Simulation summary

[DFT-LDA] Co2PBr (P-6m2, hexagonal), (11-20) face, 6.4 Å film (remark: doubtful: it includes the strain energy of another functional's geometry): surface energy σ = 1.33 J/m^2
[WC] InAl2As3 (P3m1), (11-20) surface, 6.2 Å film (remark: doubtful: it includes the strain energy of another functional's geometry): surface energy σ = 0.70 J/m^2
[DFT (PBE)] vanadium mononitride (P6_3/mmc, hexagonal), (10-10) face, 7.1 Å film: surface energy σ = 2.06 J/m^2
[DFT (PBEsol)] Ir3Pt (P6_3/mmc, hexagonal), (0001) face, 4.5 Å film: surface energy σ = 2.18 J/m^2
[DFT (PBEsol)] Ti2PtNiSi2 (Pmn2_1, orthorhombic), (100) face, 3.7 Å film: surface energy σ = 2.47 J/m^2
[PET-OMat-S (machine-learned potential)] ordered In0.5Ga0.25Al0.25P (P3m1, trigonal), (11-20) face, 6.1 Å film: surface energy σ = 0.60 J/m^2
[PET-OMAD-S (machine-learned potential)] LaNiSi (I4_1md, tetragonal), (110) face, 5.9 Å film: surface energy σ = 0.99 J/m^2
[DFT (PBEsol)] Ti2SiGe (C2/m), (100) surface, 8.7 Å film: surface energy σ = 1.26 J/m^2
[SevenNet-l3i5 (machine-learned potential)] ordered Hg0.5Zn0.5Se (P3m1, trigonal), (11-20) face, 6.2 Å film: surface energy σ = 0.17 J/m^2
[DFT-LDA] PbSnSTe (R3m, rhombohedral), (11-20) face, 6.5 Å film: surface energy σ = 0.50 J/m^2
[PET-OMat-S (machine-learned potential)] CuAl2-type Ta2Ni, (101) face, 7.7 Å film: surface energy σ = 2.64 J/m^2
[TPSS] AlTaO4 (C2/m), (001) surface, 18.6 Å film (remark: doubtful: it includes the strain energy of another functional's geometry): surface energy σ = 0.84 J/m^2
[revPBE] ordered Ga0.5Al0.5N (P3m1, trigonal), (11-20) face, 9.4 Å film (remark: doubtful: it includes the strain energy of another functional's geometry): surface energy σ = 1.95 J/m^2
[DFT (PBEsol)] PtAl (P4/mmm, tetragonal), (110) face, 18.1 Å film: surface energy σ = 1.02 J/m^2
[DFT-LDA] GaAlAsBi (R3m, rhombohedral), (11-20) face, 4.3 Å film (remark: doubtful: it includes the strain energy of another functional's geometry): surface energy σ = 0.47 J/m^2
[r2SCAN+rVV10] Al2CO (P-6m2), (11-20) surface, 5.2 Å film (remark: doubtful: it includes the strain energy of another functional's geometry): surface energy σ = 1.65 J/m^2
[DFT (PBEsol)] tricobalt boride (Pnma, orthorhombic), (001) face, 4.3 Å film: surface energy σ = 3.03 J/m^2
[PBE+D2] sinoite (disilicon dinitride oxide), (110) face, 18.9 Å film (remark: doubtful: it includes the strain energy of another functional's geometry): surface energy σ = 1.96 J/m^2
[DFT (PBEsol)] Al2CoCu (P4/mmm), (110) surface, 6.0 Å film: surface energy σ = 1.80 J/m^2
[DFT (PBE)] iron monoboride (Cmcm, orthorhombic), (001) face, 10.3 Å film: surface energy σ = 3.04 J/m^2
[DFT (PBEsol)] AgMg3 (P6_3/mmc, hexagonal), (0001) face, 4.9 Å film: surface energy σ = 0.79 J/m^2
[DFT (PBEsol)] InScO3 (R3c, rhombohedral), (11-20) face, 10.8 Å film: surface energy σ = 1.42 J/m^2
[PET-OMat-S (machine-learned potential)] Mo3TlTe3 (P6_3/m, hexagonal), (0001) face, 6.8 Å film: surface energy σ = 0.73 J/m^2
[DFT-LDA] B20 iron monosilicide, (001) face, 6.6 Å film (remark: doubtful: it includes the strain energy of another functional's geometry): surface energy σ = 2.89 J/m^2